Simulation summary

ordered CdS0.75Se0.25 in No. 25, neutral vacant selenium site, 32 atoms per supercell, pure elements as reference
functional: DFT-LDA
remark: doubtful: it includes the strain energy of another functional's geometry
formation energy: 2.98 eV

AuCu4(10-11) in No. 166, 9.2 Å thick
functional: DFT-LDA
surface energy: 1.52 J/m²
expt.: Cu0.8Au0.2 (alloy): mean surface energy 1.16 J/m² (1123 K)

VW3(010) in No. 65, 4.4 Å thick
functional: GGA-PBEsol
work function: 4.73 eV

SnSi4C5 in I-4, neutral C-on-Si antisite, 40-atom cell
functional: GGA-PBEsol
calculated widest gap near the Fermi level: 1.520 eV
calculated gap between filled and empty levels: 1.520 eV

ordered Ge0.3Si0.7 in No. 8, magnesium incorporated on the silicon sublattice (site 2 of 7), substitution level 1/21
functional: GGA-PBEsol
remark: doubtful: the moment doesn't fit the electron count, so bands are partly filled on this k-mesh
net spin moment of the cell: 0.871 μB
largest spin moment on one atom: 0.068 μB

ordered SnS1.5Te0.5 in No. 156, antimony incorporated on the tellurium sublattice, substitution level 1/4
functional: PBE+D3(BJ)
substitution energy: 0.07 eV

CoNiGeSi(010) in No. 31, 5.3 Å thick
functional: GGA-PBEsol
surface energy: 2.33 J/m²

TiNiSi2 in No. 59
functional: PET-OMat-S (machine-learned potential)
remark: without LO-TO splitting
highest zone-center phonon frequency: 408 cm⁻¹

NbMoSSe3 in P3m1, neutral Se-on-S antisite, 24-atom cell
functional: GFN1-xTB (tight binding)
density of states within about 0.4 eV of the Fermi level: 0.542 states/eV per atom

Ga3AlSb2As2 in No. 115, zinc incorporated on the gallium sublattice (next to 4 As), 8.33% Zn doping
functional: PBE+D3
calculated widest gap near the Fermi level: 0.359 eV
calculated gap between filled and empty levels: 0.000 eV

iron diboride (FeB2) in No. 62, (100) facet, 7.2 Å thick
functional: GGA-PBEsol
surface energy: 3.13 J/m²

In4Te2SeS in No. 156, neutral vacant sulfur site, 32 atoms per supercell, pure elements as reference
functional: r2SCAN+D4
formation energy: 3.07 eV

MgCdZn2O4 in No. 38
functional: GW (G₀W₀@PBEsol)
calculated band gap: 1.68 eV

HfScW2V2 in No. 44
functional: optB88-vdW
formation energy: 0.00 eV per atom

rhombohedral bismuth iron oxide, phosphorus incorporated on the oxygen sublattice, substitution level 1/18
functional: GGA-PBE
net spin moment of the cell: 1 μB
largest spin moment on one atom: 3.483 μB

Fe2Si in I4/mmm, (001) surface, 8.8 Å film
functional: GGA-PBEsol
work function: 4.64 eV